ScAl (Pm-3m), B trapped at a vacancy of Al, B next to 8 Sc and 6 Al; r2SCAN; shortest B-Sc distance 2.74 Å; shortest B-Al distance 3.47 Å; distance of B from the nearest ideal Al site (a vacated one) 0.00 Å